DFT results

formula; symmetry; case; functional; remark; result
beta-Ga2O3; C2/m, #12; Ca_{Ga} defect, charge 0, spin 1/2, on the Ga site with 6 O at a mean 2.00 Å, about C1 symmetry, nucleus: Ga with 6 O at 1.93 to 2.08 Å, 3.51 Å from the atom with the most spin; HSE; -; "C_Q(⁶⁹Ga) 8.23 MHz; nuclear quadrupole coupling asymmetry η 0.30; net unpaired spin inside the atomic Voronoi polyhedron -0.001 electrons; p-projected spin magnetization within the atom's PAW sphere -0.001 electrons"
wurtzite GaN; -; Mn_{Ga}-P_{N} pair, charge 0, spin 2, about C3v symmetry, nucleus: Ga with 4 N at 1.92 to 1.96 Å, 3.25 Å from the atom with the most spin, mean of 6 alike; r2SCAN on HSE06 geometries; -; "C_Q(⁶⁹Ga) -7.26 MHz; net unpaired spin inside the atomic Voronoi polyhedron 0.012 electrons"
monoclinic ZrO2; P21/c, #14; F_{O}-Ga_{Zr} pair, charge +1, spin 1/2, on the O site with 3 Zr at a mean 2.09 Å, about C1 symmetry, nucleus: Ga with 5 O at 1.90 to 2.12 Å, part of the defect, 2.12 Å from the atom with the most spin; PBEsol on HSE06 geometries; "a lower, rearranged state exists; the sign means little, as η is near 1"; C_Q(⁶⁹Ga) 19.9 MHz
alpha-Al2O3; R-3c, #167; Ga_{Al}-Zn_{Al} pair, charge 0, spin 1/2, about C1 symmetry, nucleus: Ga with 6 O at 1.89 to 2.09 Å, part of the defect, 4.26 Å from the atom with the most spin; DD-PBE0 on HSE06 geometries; HSE06, which gave the structure, may spread the hole too far; "C_Q(⁶⁹Ga) 9.37 MHz; net unpaired spin inside the atomic Voronoi polyhedron -0.001 electrons"